DFT results

Within r2SCAN+U+rVV10, the (10-12) surface of CuMn2O6 (P-31m) is found to have a γ_surf of 1.09 J/m^2.